WC gives rocksaline MgMoN2 (+2% (0001) biaxial strain) a computed bandgap of 0.38 eV.
vdW-DF3-opt2 predicts that Ir2PdGa3 (P4/mmm) has an average DOS within approximately ±0.2 eV of the Fermi level of 0.263 states/eV per atom.